First-principles data

[DFT (r2SCAN)] Gd2HfO5 in Pnma (remark: the magnetic order is undecided): largest local moment = 6.88 μB, saturation magnetization = 0.00 T, energy of the lowest non-ferromagnetic order relative to the ferromagnetic state = -2 meV per magnetic atom